Computed values

bare C54-TiSi2(001), C atom (bonded to 3 H and Si; one of 3 alike) of intact adsorbed SiMe3(OMe), coverage 0.64 per nm²; r2SCAN on r2SCAN+rVV10 geometries (remark: the thin slab distorts; the surface is metastable, as it has a lower form; at best metastable, as a reacted form is lower; a bond of the surface opens; the hole is probably overscreened in this small cell); Bader charge on core-ionised C, counting the hole's positive charge -1.46 e; adsorbate Bader electron gain in the core-hole state (overstates charge transfer) 0.30
InAl3As4 [P-43m], Ru on In's site, an ordered alloy; r2SCAN (remark: the spin is unsure); μ_Ru in the PAW sphere at defect charge state q = -2 1.81 Bohr magnetons
ordered Hf0.5Zr0.5O2 [Pc], Al_Zr–Ti_Hf pair, polar orthorhombic phase, Hf and Zr in alternate (001) planes, charge -1, atom: Al with 6 O at 1.91 to 2.10 Å, part of the defect; r2SCAN; ground-state q_Bader(Al) 2.52 e
a-SnO2, one H2 molecule, at rest in the lowest-energy site of one cell, centered 2.32 Å from the nearest atom of the pristine glass, shortest contact H–O 2.01 Å; r2SCAN+rVV10 (remark: a learned potential made the glass; for the intact gas, which may also react with the glass); harmonic vibrational frequency of the guest's highest mode with the glass atoms frozen 4170 cm-1; 2nd highest harmonic eigenfrequency of the guest with the glass immobilised 780 cm-1; 3rd highest guest harmonic frequency in the frozen-host approximation 640 cm-1; 4th highest guest harmonic frequency in the frozen-host approximation 580 cm-1; 5th highest guest harmonic frequency in the frozen-host approximation 540 cm-1; 6th highest guest harmonic frequency in the frozen-host approximation 450 cm-1
wurtzite AlN [P6_3mc], O_N–Ti_Al pair, charge -1, spin 3/2, about C1 symmetry, nucleus: Al with 4 N at 1.85 to 1.90 Å, 5.23 Å from the atom with the most spin; DD-PBE0 on HSE06 geometries (remark: the isotropic part lacks core polarization); ²⁷Al isotropic hyperfine coupling constant 16.3 MHz; ²⁷Al dipolar hyperfine coupling b (A_∥ = a_iso + 2b) 0.80 MHz
dissociation of adsorbed CH3CH2OH into adsorbed CH3CH2O and H on PF3-precovered Mo(110) (3.6 PF3 per nm²), slab area 1.12 × 10⁻¹⁴ cm² per cell; optB88-vdW//rev-vdW-DF2 (remark: not checked against measurements); reaction energy with each species adsorbed separately -1.33 eV
fluorinated anatase TiO2(101) surface holding 5.2 bridging and 5.2 terminal F per nm², surface Ti atom (bonded to 2 F and 4 O, and to O of the adsorbate; 1.5 Å below the adsorbate-free surface's top heavy atom) beside intact adsorbed EtOH, surface coverage 0.86 nm⁻²; PBEsol ΔSCF on r2SCAN+rVV10 geometries (remark: its lab check passed, but had no case like this; less sure, as electrons probably drifted into a level that the hole pulls down; less sure for a transition metal in a compound); Ti 2p3/2 core-level shift with respect to the substrate line 0.66 eV
NbSi2 [P6_222], Ir diffusing interstitially; r2SCAN; Q_Bader(Ir), lowest-energy state -3.12 e; μ(Ir) in the lowest-energy state 0 Bohr magnetons; relaxation volume Ω_rel of the lowest-energy state 22.6 Å³; shortest Ir–Si interatomic distance in the most stable configuration 2.23 Å; shortest Ir–Nb interatomic distance in the most stable configuration 2.75 Å
SiCl2I2* dissociation to SiCl2I* + I* on the CoSi2(110) surface exposing both Co and Si; r2SCAN+rVV10//rev-vdW-DF2 (remark: not checked against measurements); reaction energy with each species adsorbed separately -1.74 eV
amorphous indium-gallium oxide (1:5 In:Ga), Ga atom (bonded to 4 O; 3.56 Å from the defect) at an O vacancy (charge 0; the missing O was bonded to 1 In and 2 Ga; nearest metals Ga at 1.3 Å, Ga at 1.8 Å, In at 2.4 Å, Ga at 3.3 Å and Ga at 3.6 Å); r2SCAN (remark: such values missed their lab check; a learned potential made the glass); ⁷¹Ga NMR quadrupolar coupling parameter C_Q -22.7 MHz; electric-field-gradient (EFG) asymmetry η 0.63
an extra Ir atom in amorphous SrTiO3, charge -1, Fermi level at mid-gap, mean over cells' lowest sites; r2SCAN+rVV10 on r2SCAN geometries (remark: not checked against measurements; a learned potential made the glass); solution energy relative to bulk Ir 3.66 eV; solution energy referenced to the isolated Ir atom -3.91 eV
monoclinic HfO2 [P2_1/c], La_Hf–Ta_Hf pair, charge 0, atom: O with 1 Ta at 1.96 Å and 2 Hf at 2.13 to 2.18 Å, 2.0 Å from the defect; HSE06 ΔSCF on r2SCAN geometries (remark: such values missed their lab check); O 1s binding energy shift with respect to the corresponding site in the pristine bulk 0.42 eV; O 1s core-level shift with respect to the site-averaged pristine bulk value 0.16 eV
MgCl2(10-14), ligand transfer Cl* + Hacnac → acnac* + HCl (acnac = 4-iminopent-2-en-2-olate), which hands acnac to a top Mg atom (originally bonded to 5 Cl), 1.56 nm² cell; transition-state theory on HSE06-D3(BJ)//r2SCAN+rVV10 (remark: r2SCAN+rVV10 missed its lab check on barriers; the products lie above the transition state); lg(k/s⁻¹) at 150 °C, reactant already adsorbed -6.1; lg(k/s⁻¹) at 250 °C, reactant already adsorbed -2.4; lg(k/s⁻¹) at 350 °C, reactant already adsorbed 0.2
COH* → CO* + H* on the Al-terminated D0₂₃ ZrAl3(110) surface; r2SCAN+rVV10//rev-vdW-DF2 (remark: the same calculation in rev-vdW-DF2 missed its lab check); forward barrier E_a,fwd, referenced to the adsorbed reactant 0.63 eV
4H-SiC with a nitrided SiO2 dielectric on its polar faces, O atom (bonded to 3 Si at 1.75 to 1.76 Å; 4.2 Å from the defect's centre; 3.1 Å into the amorphous SiO2 from the interface at the Si face (0001) of 4H-SiC) at an O vacancy (charge +1; spin moment 1 μB; 5.4 Å into the amorphous SiO2 from the interface at the C face (000-1) of 4H-SiC) in a stack; HSE06 ΔSCF (remark: atoms' shifts narrowly missed their lab check; one small model of the interface; the mean of any spin-split line; the carrier is trapped on other atoms nearby; not converged with the cell's size); oxygen 1s binding energy minus its average over the interior of the amorphous SiO2 lacking the defect 1.90 eV
free-standing (001) slab of monoclinic (P21/c) Hf0.5Zr0.5O2 with 6 cation layers, layer-ordered Hf/Zr, (2×1) surface cell, no adsorbates, 2 In on Hf sites with 1 O vacancy per 53 Å² cell, dopants in the first cation layer on the face with the lower pre-doping vacuum level; r2SCAN on r2SCAN+rVV10 geometries (remark: not checked against measurements); dopant solution energy per In atom, bixbyite In2O3 consumed and monoclinic HfO2 released 0.043 eV per In; change in the vacuum-level step ΔE_vac due to doping (high-E_vac minus low-E_vac surface, labeled before doping) 0.06 eV
amorphous In-Ga-Zn oxide (In:Ga:Zn = 2:3:1), In atom (bonded to 5 O; to 6 O without the defect; 2.62 Å from the defect) at an O vacancy (charge 0; the missing O was bonded to 1 In and 2 Ga; nearest metals Ga at 1.7 Å, Ga at 1.8 Å, In at 2.6 Å, In at 3.2 Å and Zn at 3.5 Å); r2SCAN (remark: such values missed their lab check, which had only other elements; a learned potential made the glass); ¹¹⁵In NQCC (C_Q) 341 MHz; electric-field-gradient (EFG) asymmetry η 0.26
β-Si3N4(0001) terminated with 6.0 NH2 and 6.0 NH groups per nm², reaction NH2* + aniline → NHPh* + NH3 (surface group's replacement), simulation box cross-sectional area: 1.50 nm2; r2SCAN+rVV10; zero-point vibrational energy (ZPVE) correction to the barrier from the adsorbed state 0.02 eV; vibrational zero-point contribution to the saddle-point energy relative to the reactants at infinite separation 0.03 eV; zero-point energy correction to the adsorption energy before reaction 0.01 eV; zero-point contribution to the reaction energy, with reactants and products each at infinite separation -0.08 eV
luzonite Ga3AlAs4 [P-43m], S on As's site, an ordered alloy; DD-RSH-CAM + a hydrogenic model with r2SCAN's band mass (remark: this method missed its lab check); (+/0) thermodynamic transition level above the valence band edge 1.89 eV; (+/0) thermodynamic transition level below the conduction band edge 0.00 eV
LiF(100), ligand transfer F* + SiBr(CH3)3 → Br* + SiF(CH3)3, which hands Br to a top Li atom (originally bonded to 5 F), 1.18 nm² cell; r2SCAN+rVV10 (remark: not checked against measurements; the product has a lower form); ΔE_r from isolated reactants to desorbed products 1.42 eV; desorption energy of the gaseous reaction product 1.15 eV
otherwise Cl-passivated Ge(001)-2×1 surface, reaction GeCl4(g) → GeCl3* + Cl* (dissociative adsorption) at the two atoms of one dimer (bare Ge and bare Ge), slab model with a 2.56 nm² lateral cell; transition-state theory on HSE06-D3(BJ)//r2SCAN+rVV10 (remark: r2SCAN+rVV10 missed its lab check on barriers); log10 r (r in s⁻¹ per free site), from the gas phase at 1 Torr and 300 °C 2.7; log10 r (r in s⁻¹ per free site), from the gas phase at 1 Torr and 400 °C 2.5; log10 r (r in s⁻¹ per free site), from the gas phase at 1 Torr and 500 °C 2.4; common logarithm of the rate constant in s⁻¹ for the adsorbed reactant to cross the barrier at 300 °C 7.3; common logarithm of the rate constant in s⁻¹ for the adsorbed reactant to cross the barrier at 400 °C 8.1; common logarithm of the rate constant in s⁻¹ for the adsorbed reactant to cross the barrier at 500 °C 8.6
diamond (C), point defect Au_C, charge +1, spin 1, about C3v symmetry, nucleus: C with 4 C at 1.52 to 1.55 Å, 3.89 Å from the atom with the most spin, mean of 3 alike; DD-PBE0 on HSE06 geometries; isotropic ¹³C hyperfine coupling constant 9.71 MHz; ¹³C anisotropic hyperfine parameter b (A∥ = a + 2b) 1.48 MHz; net spin within the atom's Voronoi cell 0.022 electrons
gaseous Cd2(C7H14NS2)4 in the saturated vapor over solid Cd2(C7H14NS2)4 (C7H14NS2 has SMILES CC(C)N(C(=S)[S-])C(C)C), molecular crystal in the P21/c structure, primitive cell of 2 formula units; r2SCAN-D4//rev-vdW-DF2 (remark: the same calculation in rev-vdW-DF2 missed its lab check on differences between like compounds; melting and decomposition are ignored; this method overstates metal-organics' vapor pressures, on average over tenfold); vapour-phase mole fraction at the temperature where the vapour pressure reaches 1 Torr 3.6e-05
Nb2N [P-31m], one excess Cr atom, occupying a N site after displacing its N atom; r2SCAN; Cr Bader charge -0.69 e; local magnetic moment on Cr 0 Bohr magnetons; relaxation volume 15.3 Å³; shortest Cr-N interatomic distance 2.15 Å; shortest Cr-Nb interatomic distance 2.35 Å